{"compound": "NiAg₈", "space_group": "I4/mmm, #139", "method": "BEEF-vdW", "DOS within ~0.2 eV of E_F [states/eV per atom]": 0.347}
{"compound": "Ti₂Mo", "space_group": "C2/m, #12", "method": "DFT-HSE06", "DOS within ~0.2 eV of E_F [states/eV per atom]": 0.755}
{"compound": "Mn₅In", "space_group": "Cmmm, #65", "method": "DFT (LDA)", "DOS within ~0.2 eV of E_F [states/eV per atom]": 1.019, "spin polarization near the Fermi level [%]": 5.47, "maximum spin magnetic moment on a single atom [μ_B]": 2.857}
{"compound": "TiPtTe₄", "space_group": "P2/m, #10", "system": "at 0.5 GPa", "method": "rev-vdW-DF2", "DOS within ~0.2 eV of E_F [states/eV per atom]": 0.641}
{"compound": "L12 FePd₃", "experiment": "ordered moment = 2.86 μB (Cu3Au type, for Fe)", "method": "DFT-PBEsol", "DOS within ~0.2 eV of E_F [states/eV per atom]": 0.851, "mean Fermi speed [10⁵ m/s]": 2.780, "spin polarization near the Fermi level [%]": -50.97, "maximum spin magnetic moment on a single atom [μ_B]": 3.332}
{"compound": "In₂BSbAs₂", "space_group": "Imm2, #44", "system": "-0.5% uniaxial strain along [100]", "method": "DFT-HSE06", "DOS within ~0.2 eV of E_F [states/eV per atom]": 0.048}
{"compound": "Nb₈Cd", "space_group": "I4/mmm, #139", "method": "vdW-DF-C09", "DOS within ~0.2 eV of E_F [states/eV per atom]": 1.030}
{"compound": "Mg4La2PtZn", "space_group": "Amm2", "method": "DFT-r2SCAN", "DOS within ~0.2 eV of E_F [states/eV per atom]": 0.581, "Voigt–Reuss–Hill shear modulus [GPa]": 26.99, "isotropic Young's modulus in the Voigt–Reuss–Hill (VRH) scheme [GPa]": 69.25, "Poisson's ratio from the Hill-averaged bulk and shear moduli": 0.283, "polycrystalline longitudinal sound velocity [km/s]": 4.027, "v_t (polycrystal) [km/s]": 2.216}
{"compound": "In2STe2", "space_group": "P2/m", "method": "DFT (LDA)", "DOS within ~0.2 eV of E_F [states/eV per atom]": 0.273}
{"compound": "InTe₂", "space_group": "P3̄m1, #164", "method": "DFT-PBEsol", "DOS within ~0.2 eV of E_F [states/eV per atom]": 0.541, "mean Fermi speed [10⁵ m/s]": 8.062}
{"compound": "MnGeS4", "space_group": "C2/m", "method": "optB86b-vdW", "DOS within ~0.2 eV of E_F [states/eV per atom]": 0.282, "spin polarization near the Fermi level [%]": 8.60, "maximum spin magnetic moment on a single atom [μ_B]": 2.777}
{"compound": "MgHg2SSe2", "space_group": "P3m1", "method": "vdW-DF-cx", "DOS within ~0.2 eV of E_F [states/eV per atom]": 0.338}
{"compound": "IrAgCu₂Al₄", "space_group": "P3m1, #156", "method": "SCAN", "DOS within ~0.2 eV of E_F [states/eV per atom]": 0.226}
{"compound": "ordered ZrRhGa₀.₅Al₀.₅", "space_group": "P6̄m2, #187", "method": "LAK", "DOS within ~0.2 eV of E_F [states/eV per atom]": 0.588}
{"compound": "PtF₂ (platinum difluoride)", "space_group": "P4₂/mnm, #136", "system": "on the lattice of NiF2", "method": "DFT-PBEsol", "remark": "doubtful: a missing or small moment may come from starting with too little spin, or none", "DOS within ~0.2 eV of E_F [states/eV per atom]": 0.581}
{"compound": "PdInCl6", "space_group": "P-1", "method": "GAM", "remark": "doubtful: the average over energy may be far from the value at the Fermi level itself, and can even change the other way", "DOS within ~0.2 eV of E_F [states/eV per atom]": 0.631}
{"compound": "TaIr₃Ga₂", "space_group": "P4/mmm, #123", "system": "at 5 GPa", "method": "vdW-DF-C09", "DOS within ~0.2 eV of E_F [states/eV per atom]": 0.286}
{"compound": "LaLi₃Al₂", "space_group": "P6/mmm, #191", "method": "vdW-DF-cx", "DOS within ~0.2 eV of E_F [states/eV per atom]": 0.730}
{"compound": "ZrTaW", "space_group": "Imma, #74", "method": "DFT-PBEsol", "DOS within ~0.2 eV of E_F [states/eV per atom]": 1.086}
{"compound": "Co3Pd2Ge3", "space_group": "P3m1", "method": "r2SCAN+rVV10", "DOS within ~0.2 eV of E_F [states/eV per atom]": 0.664, "spin polarization near the Fermi level [%]": -58.70, "maximum spin magnetic moment on a single atom [μ_B]": 1.795}
{"compound": "Ta₄SnC₂Se", "space_group": "P6̄m2, #187", "method": "DFT-r2SCAN", "DOS within ~0.2 eV of E_F [states/eV per atom]": 0.364}
{"compound": "Cd₂LaInSi", "space_group": "I4mm, #107", "system": "on the lattice of Mg2LaInSi", "method": "optB86b-vdW", "DOS within ~0.2 eV of E_F [states/eV per atom]": 0.586}
{"compound": "V5Al4", "space_group": "I4/mmm", "system": "+1% biaxial strain in the (110) plane, other dimensions held", "method": "DFT-PBEsol", "DOS within ~0.2 eV of E_F [states/eV per atom]": 0.596, "E(ε) − E(0) [meV/atom]": 2.805, "half-trace of the in-plane stress tensor (compression negative) [GPa]": 3.288}
{"compound": "MgCoIrSn", "space_group": "F4̄3m, #216", "system": "+3% biaxial strain in the (110) plane, other dimensions held", "method": "HLE17", "DOS within ~0.2 eV of E_F [states/eV per atom]": 0.488, "mean Fermi speed [10⁵ m/s]": 5.779, "spin polarization near the Fermi level [%]": -14.67, "maximum spin magnetic moment on a single atom [μ_B]": 1.453}
{"compound": "Rh5Cu2", "space_group": "Immm", "system": "-1.2% uniaxial strain along [001]", "method": "HSE12s", "DOS within ~0.2 eV of E_F [states/eV per atom]": 0.731, "E(ε) − E(0) [meV/atom]": 1.607, "σ (uniaxial, tension positive) [GPa]": -3.353}
{"compound": "Y6FeBi2", "space_group": "P-62m", "system": "on the lattice of Y6FeSb2", "method": "DFT-HSE06", "DOS within ~0.2 eV of E_F [states/eV per atom]": 0.537, "spin polarization near the Fermi level [%]": 54.64, "maximum spin magnetic moment on a single atom [μ_B]": 2.858}
{"compound": "Pd₂CuGa", "space_group": "P4/mmm, #123", "system": "+1.6% biaxial strain in the (001) plane, other dimensions held", "method": "MGGAC", "DOS within ~0.2 eV of E_F [states/eV per atom]": 0.195, "mean Fermi speed [10⁵ m/s]": 6.253}
{"compound": "InTiTe2", "space_group": "P4/mmm", "method": "DFT (LDA)", "DOS within ~0.2 eV of E_F [states/eV per atom]": 1.224, "mean Fermi speed [10⁵ m/s]": 2.880, "spin polarization near the Fermi level [%]": 61.69, "maximum spin magnetic moment on a single atom [μ_B]": 1.278}
{"compound": "ZrPt3Ge2Si2", "space_group": "Pm", "method": "SG4", "DOS within ~0.2 eV of E_F [states/eV per atom]": 0.381}
{"compound": "Nb₃Cr₂", "space_group": "P4/mmm, #123", "method": "SCAN", "DOS within ~0.2 eV of E_F [states/eV per atom]": 0.946}
{"compound": "LiOsBr₆", "space_group": "R3̄m, #166", "system": "at 1 GPa", "method": "DFT (LDA)", "DOS within ~0.2 eV of E_F [states/eV per atom]": 1.027, "spin polarization near the Fermi level [%]": 9.59, "maximum spin magnetic moment on a single atom [μ_B]": 0.783}
{"compound": "CoPtNiSi₃", "space_group": "Pmm2, #25", "system": "-3.6% uniaxial strain along [100]", "method": "MVS", "DOS within ~0.2 eV of E_F [states/eV per atom]": 0.520}